First-principles data

Ga1 In1 O4 Zn1 (#10), Mg<sub>Zn</sub>–Zn<sub>Ga</sub> pair, Ga and Zn ordered in rows, charge 0, spin 1/2, about C1 symmetry / r²SCAN on HSE06 geometries / total net spin on gallium atoms -0.01 electrons / total net spin on indium atoms 0.00 electrons / total net spin on magnesium atoms -0.01 electrons / total net spin on oxygen atoms 0.96 electrons / total net spin on zinc atoms 0.06 electrons